| Compound | Space group | Functional | C46 [GPa] |
|---|---|---|---|
| C5H5Cl2CuNO | P2_1/c, No. 14 | r2SCAN+rVV10 | -6.2 |